crystal & space group & functional & plasma frequency [eV] & rms Fermi velocity [×10⁵ m/s] & resistivity times mean free path [×10⁻¹⁶ Ω m²] & lowest plasma frequency [eV] & highest plasma frequency [eV] & resistivity times mean free path along best axis [×10⁻¹⁶ Ω m²] \\
\hline
Fe₂Rh₃ & C2/m & DFT-r2SCAN & 3.90 & 2.84 & 10.0 & 2.25 & 5.40 & 5.71 \\
V6Au & R-3 & DFT-r2SCAN & 3.02 & 2.41 & 14.6 & 2.83 & 3.11 & 14.1 \\
Ti₂MoAu₂ & Cmmm & DFT-r2SCAN & 3.71 & 3.95 & 15.9 & 3.13 & 4.04 & 14.1 \\
CaRhPN & P4/nmm & DFT-r2SCAN & 3.26 & 5.73 & 26.9 & 2.67 & 3.52 & 22.9 \\